First-principles data

Calculations on monoclinic GaScIn$_2$N$_4$ (Cm) (-2% (100) biaxial strain) with PBEsol yield a volume per atom of 11.1 Å³/atom.

With PET-OMAD-S (machine-learned potential), we obtain for orthorhombic Ca$_3$Mg$_4$Ag$_2$La$_3$ (Imm2) a S-wave velocity of the polycrystalline material of 2.052 km s⁻¹ and a θ$_D$^el of 223.2 K.

With HSE03+SOC, we obtain for rhombohedral Ga$_2$Al$_3$P$_3$N$_2$ (R3m) (remark: doubtful: the gap is so narrow that the bands may be crossed or inverted) a calculated E$_{gap}$ of 0.12 eV.

With PBEsol, we obtain for tetragonal TiAuAl$_2$ (P4/mmm) an electron-phonon resistivity at 300 K of 13.2 micro-ohm cm.